DFT results

Calculations on C<sub>2</sub>H<sub>9</sub>N<sub>11</sub>O<sub>8</sub> (C2/c) (P = 1.5 GPa) with r2SCAN+D3(BJ) yield a min. optical phonon freq. at Γ (imag. as negative) of 46.22 cm-1.

Calculations on K<sub>2</sub>CP<sub>2</sub> (C2/m) with DFT-PBEsol yield a min. optical phonon freq. at Γ (imag. as negative) of 19.48 cm-1.

Calculations on H<sub>8</sub>Ni<sub>3</sub>P<sub>2</sub>O<sub>12</sub> (P2<sub>1</sub>/c) with DFT-PBEsol yield a min. optical phonon freq. at Γ (imag. as negative) of 90.96 cm-1.

With PET-OMat-S (machine-learned potential), we obtain for AuRu<sub>3</sub>Hf<sub>8</sub> (P4/mmm) a min. optical phonon freq. at Γ (imag. as negative) of 30.84 cm-1.

With GAM, we obtain for rock salt TlCl (+2% isotropic strain within the (110) plane) a min. optical phonon freq. at Γ (imag. as negative) of 50.36 cm-1, a mean high-frequency relative permittivity of 3.715 and a long-wavelength refractive index n<sub>∞</sub> averaged over polarisation directions of 1.927. Measurements on unstrained TlCl (CsCl type, Pm-3m) find an electronic permittivity of 5.1 (infrared reflectivity oscillator fit). Measurements on unstrained TlCl (Pm-3m) find a refractive index of 2.136 (high-frequency electronic limit, n infinity).

With optB88-vdW, we obtain for CClN (I4mm) (P = 4 GPa) a min. optical phonon freq. at Γ (imag. as negative) of 206.3 cm-1.

With DFT-PBEsol, we obtain for Y<sub>2</sub>O<sub>2</sub>Te (I4/mmm) (+1% isotropic strain within the (110) plane) a min. optical phonon freq. at Γ (imag. as negative) of 62.29 cm-1, a mean high-frequency relative permittivity of 7.193 and a long-wavelength refractive index n<sub>∞</sub> averaged over polarisation directions of 2.682.

Calculations on C<sub>8</sub>H<sub>5</sub>ClN<sub>4</sub> (P-1) (P = 4.5 GPa) with MACE-MPA-0+D3(BJ) (machine-learned potential) yield a min. optical phonon freq. at Γ (imag. as negative) of 56.93 cm-1.

With PET-OMat-S (machine-learned potential), we obtain for GaNiV (P6<sub>3</sub>/mmc) a min. optical phonon freq. at Γ (imag. as negative) of 88.46 cm-1.

With DFT (LDA), we obtain for a 2D form of TiS<sub>2</sub> a min. optical phonon freq. at Γ (imag. as negative) of 184.9 cm-1.

With rVV10, we obtain for C<sub>12</sub>H<sub>10</sub>Br<sub>2</sub>CdN<sub>2</sub>O<sub>4</sub> (P-1) a min. optical phonon freq. at Γ (imag. as negative) of 21.12 cm-1.

Calculations on Zr2N2Te (P-3m1) with PET-OMAD-S (machine-learned potential) yield a min. optical phonon freq. at Γ (imag. as negative) of 102.0 cm-1.

With MACE-MPA-0 (machine-learned potential), we obtain for Ga<sub>6</sub>NiCa (P4/mmm) a min. optical phonon freq. at Γ (imag. as negative) of 49.07 cm-1.

With SevenNet-0 (machine-learned potential), we obtain for PtRh<sub>2</sub>Cd<sub>6</sub> (P-3m1) a min. optical phonon freq. at Γ (imag. as negative) of 28.56 cm-1.

With DFT-PBEsol, we obtain for Ni<sub>3</sub>Eu<sub>2</sub> (P-3m1) a min. optical phonon freq. at Γ (imag. as negative) of 43.32 cm-1.

Calculations on Zn<sub>3</sub>Mg<sub>3</sub>Se<sub>2</sub>Te<sub>4</sub> (P3m1) with DFT-PBEsol yield a min. optical phonon freq. at Γ (imag. as negative) of 26.02 cm-1.

With hybrid DFT (HSE06), we obtain for SrPt2SiGe (I4mm) a min. optical phonon freq. at Γ (imag. as negative) of 48.85 cm-1.

Calculations on WMo2S5Te (P3m1) with rev-vdW-DF2 yield a min. optical phonon freq. at Γ (imag. as negative) of 23.24 cm-1.

With DFT-PBEsol, we obtain for Sc2Pt6B (Fm-3m) a min. optical phonon freq. at Γ (imag. as negative) of 77.98 cm-1.

With EAM (force field), we obtain for CuCo<sub>3</sub> (Pmmn) a min. optical phonon freq. at Γ (imag. as negative) of 127.7 cm-1.

Calculations on V<sub>2</sub>Ti<sub>2</sub>C<sub>3</sub> (R-3m) with PET-OMat-S (machine-learned potential) yield a min. optical phonon freq. at Γ (imag. as negative) of 117.0 cm-1.

With DFT-PBEsol, we obtain for ordered Sr<sub>0.5</sub>Ca<sub>1.5</sub>IrAgN (Fmmm) a min. optical phonon freq. at Γ (imag. as negative) of 21.64 cm-1.

Calculations on C<sub>18</sub>H<sub>15</sub>ClF<sub>3</sub>NO (P1) with rVV10 (remark: doubtful: the cell isn't fully relaxed) yield a min. optical phonon freq. at Γ (imag. as negative) of 29.88 cm-1.

With MACE-MPA-0+D3(BJ) (machine-learned potential), we obtain for CS<sub>2</sub> (Pnma) (P = 1 GPa) (remark: doubtful: it relaxed to a cell whose proportions differ from the given one's by over 8%) a min. optical phonon freq. at Γ (imag. as negative) of 48.41 cm-1.